Q: What does HSE06+D3(BJ) give for WNbS2Se2 [No. 6]?
A: The calculated energy gap is 0.00 eV.

Task: estimate the r2SCAN meta-GGA result for Ga2Zn2Ca2Ba [No. 166].
Answer: calculated energy gap 0.00 eV

Task: estimate the DFT (PBEsol) result for Zn3PdBa [No. 221] (under an applied pressure of 6 GPa).
Answer: calculated energy gap 0.00 eV

Q: What does DFT-LDA give for Zn2SnCdTe4 [No. 82]?
A: The calculated energy gap is 0.21 eV.

Task: estimate the HSE06+D3(BJ) result for BiAsOS2 [No. 129] (using the BiSbOS2 cell parameters).
Answer: calculated energy gap 0.99 eV

Q: What does r2SCAN meta-GGA give for Sn4AgAu2 [No. 166] (using the Pt2AgSn4 cell parameters)?
A: The calculated energy gap is 0.00 eV.

Q: What does HSE06 hybrid DFT give for Zr2CrMnCo2 [Cmcm] (-1.5% biaxial strain in the (100) plane) (remark: doubtful: it relaxed to a cell whose proportions differ from the given one's by over 8%)?
A: The calculated energy gap is 0.00 eV.

Q: What does r2SCAN-L give for TiHfSe3Te [No. 8]?
A: The calculated energy gap is 0.00 eV.

Task: estimate the DFT-LDA result for CaH2 [No. 225] (initially fluorite-type).
Answer: calculated energy gap 0.00 eV

Task: estimate the DFT (PBEsol) result for TiCoIrCu [P4222].
Answer: calculated energy gap 0.00 eV

Q: What does r2SCAN+SOC give for NdScSb [I4/mmm]?
A: The calculated energy gap is 0.00 eV.

Task: estimate the DD-r2SCANH result for Ta2Se5 [No. 59] (-1% biaxial strain parallel to (001)).
Answer: calculated energy gap 1.60 eV